DFT results

- 4H-SiC (P63mc), As on Si's site next to B on C's site, 4H polytype, charge 0, on the C site with 4 Si at 1.89 Å and the Si site with 4 C at 1.89 to 1.90 Å: r²SCAN (remark: such values missed their lab check) initial-state chemical shift of the silicon 2p binding energy for one atom 3.9 Å from the centre of the defect, referenced to the perfect lattice 0.04 eV
- B1 N1 (F-43m), carbon-on-nitrogen substitution (C_{N}), 1E20 defects/cc, defect charge -1, free-carrier scattering off: r²SCAN + T-matrix and Boltzmann transport (remark: this method missed its lab check on dopants that give free carriers; the defect's scattering is probably a little low) lattice thermal conductivity at 300 K with defect scattering from force-constant changes only 796 W/m·K
- monoclinic ZrO2 (P21/c) in which strontium takes 6.25% of the metal sites by successively filling neighboring metal planes normal to the polar phase's c axis and is compensated by vacancies at 3.12% of the oxygen positions, variable-cell relaxation to zero stress, Zr30Sr2O62 supercell: HSE06 (remark: not checked against measurements) theoretical band-gap energy (counting any defect levels) 5.31 eV
- gas-phase reaction CH3CH(CH3)NCHCHO → CH3CHNCHCHO + CH3: RPBE//PBE0-D3(BJ) reaction enthalpy ΔrH at T = 298 K 237.0 kJ mol⁻¹
- W (Im-3m), Y on W's site at the 1/2⟨111⟩ edge dislocation, dislocation with b = 1/2⟨111⟩ lying along ⟨112⟩ in the (110) slip plane, defect–image distance 7.7 Å along the line: GGA-PBEsol nearest-neighbor distance of Y at the dislocation core 2.81 Å, Löwdin charge on Y at the dislocation core -0.26 e, lowest-energy site to core center distance 1.7 Å, ΔV/V (Voronoi) of its most favorable site in the clean core 16.7 %
- gas-phase dissociative ionization e⁻ + HfCl3(OMe) → HfCl3 + OCH3⁺ (rearranged) + 2 e⁻: ωB97M-V//ωB97X-D3(BJ) (remark: not checked against measurements) minimum energy thermochemically required for the reaction at 0 K 12.51 eV
- Se-for-Te substitution in a freestanding 2H-phase MoTe2 monolayer: HSE06 stable defect charge q (EF = midgap) 0.00 e, exclusively stable charge state 0.00 e
- Al (Fm-3m), (111)[11-2] shear at a constant hydrostatic pressure of 4 GPa, other stress components relaxed, stress and strain relative to the hydrostatic state: RPBE (remark: not checked against measurements; in r2SCAN an instability sets in before the peak) ideal shear strength (first maximum of the true stress) 3.75 GPa, engineering shear strain at peak shear stress 19.3 %
- gas-phase dissociative ionization e⁻ + MoCpCl(CO) → MoCp(CO)⁺ + Cl + 2 e⁻: B2GP-PLYP-D3(BJ)//ωB97X-D3(BJ) (remark: not checked against measurements) minimum energy thermochemically required for the reaction at 0 K 10.91 eV
- bare Si(001)-2×1 surface, reaction Si2H6(g) → Si2H5* + H* (dissociative adsorption) at the two atoms of one dimer (bare Ge and bare Ge), 2.36 nm² slab cell: transition-state theory on rev-vdW-DF2//r²SCAN+rVV10 (remark: r2SCAN+rVV10 missed its lab check on barriers) log k (base 10, s⁻¹) referenced to the adsorbed state, T = 800 °C 9.3, log k (base 10, s⁻¹) referenced to the adsorbed state, T = 1000 °C 9.7
- amorphous SiO2 with 4.1 OH per nm², reaction O-H* + Si2Cl6 → O-Si(SiCl3)Cl2* + HCl at a full inhibitor layer of (dimethylamino)trimethylsilane (bound by SiMe3(NMe2) + H* → SiC3H9* + C2H7N; 2.8 per nm²), 1.45 nm² cell: r²SCAN+rVV10 (remark: not checked against measurements; one patch of a glass that a learned potential made; the slab has a lower form) transition-state level, with the zero of energy at the separated reactants 1.93 eV, energy barrier with respect to the adsorbed state 2.43 eV, change in transition-state energy on inhibition, inhibited minus uninhibited, most favourable site on each surface 1.91 eV, reaction energy with the products still adsorbed, referenced to the separated reactants 0.71 eV, ΔEr for non-interacting reactants going to non-interacting products 0.93 eV
- e + BBr3(THF) → BBr3⁻ + THF (dissociative attachment, gas phase), thf: tetrahydrofuran: PBE0-D3(BJ)//ωB97X-D3(BJ) (remark: not checked against measurements) minimum energy thermochemically required for the reaction at 0 K -0.17 eV
- otherwise bare GaN(10-10), reaction AlCl3(g) + NH2* → NH(AlCl2)* + HCl(g) (exchange with a surface group; the two bonds swap partners) at a surface Ga atom, co-adsorbed H on an adjacent N, slab supercell with 1.32 nm² surface area per side: RPBE//r²SCAN+rVV10 (remark: not checked against measurements) pre-reaction adsorption energy, negative when bound -1.94 eV, energy change on going from the separated reactants to the separated products -0.54 eV
- reaction Rh(hfac)(CO)2* → Rh(CF3C(O)CC(CF3)O)(CO)2* + H* on Rh(211), hfac: hexafluoroacetylacetonate: harmonic transition-state theory on r²SCAN+rVV10//rev-vdW-DF2 (remark: the same calculation in rev-vdW-DF2 missed its lab check on barriers; the slab's lower magnetic state isn't used) log10 of the forward rate coefficient in s⁻¹ at 200 °C 1.1, log10 of the forward rate coefficient in s⁻¹ at 300 °C 3.2, log10 of the forward rate coefficient in s⁻¹ at 400 °C 4.6, log10 of the site-normalized backward rate constant in s⁻¹ at unit coverages, 300 °C 1.4, log10 of the reactive sticking coefficient at 300 °C 0.0
- NO adsorbed on Ni/Si-terminated NiSi(010) (axes b < a < c): r²SCAN+rVV10//rev-vdW-DF2 (remark: the same calculation in rev-vdW-DF2 missed its lab check on binding energies) harmonic Gibbs free energy of adsorption at 10 Pa and 200 °C -1.49 eV, harmonic Gibbs free energy of adsorption at 10 Pa and 300 °C -1.23 eV, harmonic Gibbs free energy of adsorption at 10 Pa and 400 °C -0.97 eV
- O3 W1 (P21/c), gadolinium-on-tungsten substitution (Gd_{W}): HSE06 (remark: this charge state isn't settled) nearest-neighbour Gd–O distance, charge state -1 2.14 Å, off-center displacement of Gd (charge state -1) 0.22 Å, nearest-neighbour Gd–O distance, charge state -3 2.15 Å, off-center displacement of Gd (charge state -3) 0.10 Å
- adsorbed NH on clean NiAl(110), undissociated, 1.08 molecules/nm²: r²SCAN+rVV10 (remark: this method missed its lab check) adsorption energy, negative when adsorption is favourable -4.76 eV
- gas-phase dissociative ionization e⁻ + (SiMeCl2)2 → CH3SiCl2SiCl2⁺ + CH3 + 2 e⁻, parent molecule: 1,1,2,2-tetrachloro-1,2-dimethyldisilane: CCSD(T)//ωB97X-D3(BJ) (remark: not checked against measurements) minimum energy thermochemically required for the reaction at 0 K 11.13 eV
- the aqueous equilibrium [HfF4(H2O)2] + F⁻ ⇌ [HfF5(H2O)2]⁻: r²SCAN-D4/SMD//B3LYP-D4 with no outer waters (remark: the same calculation in ωB97M-V/SMD missed its lab check; the method's mean absolute error on like measurements is 8.8 log units) log₁₀ K_bind (25 °C) 16.4
- O-vacancy defect near the interface of an amorphous SiO2 film on amorphous InGaZnO4 (model #2), distance to interface 1 = 5.7 Å, in a-SiO2, Si coordination number 2: HSE06 (remark: one site in one model; one charge is only metastable; this method missed its lab check; includes rebonding) ΔQ = (Σ mi ΔR_i²)^½ between charge states +2 and +1 21.4 amu^½ Å
- otherwise H-passivated Si(110) surface, reaction SiH2Cl* + H* → SiH2* + HCl(g) (elimination from an adsorbed fragment; the group's Cl leaves with the other site's H, and its Si atom bonds to that site) at two bonded surface atoms (Si-SiH2Cl and Si-H), 1.25 nm² slab cell: ωB97M-V//r²SCAN+rVV10 with a CCSD(T) cluster correction (remark: not checked against measurements) ΔE to the non-interacting products (reaction energy) 2.59 eV, reaction energy to the adsorbed products, before desorption 2.42 eV, desorption energy of the gaseous product 0.16 eV
- bare Ru(0001) slab, (cyclopentadienyl)tris(dimethylamido)hafnium adsorbed on a full inhibitor layer of HCOOH (bound by HCOOH → CHO2* + ½ H2; 7.6 per nm²), less one molecule per cell,, lateral cell area: 1.57 nm²: optB88-vdW//r²SCAN+rVV10 (remark: not checked against measurements) adsorption energy of the intact molecule, negative when bound -1.20 eV
- the reaction cyclo[CH2CH2CHCHCH]* → CpH* + H* on Co/Si-terminated CoSi2(110): rev-vdW-DF2 (remark: not checked against measurements) reaction energy with each species adsorbed separately -0.05 eV
- gas-phase reaction RhI → Rh + I: r²SCAN-D4//PBE0-D3(BJ) (remark: not checked against measurements; spin-orbit coupling is treated only roughly; a ground state's spin is unsure; the program warned about an electronic state) reaction enthalpy for bond cleavage at 298 K 297.1 kJ mol⁻¹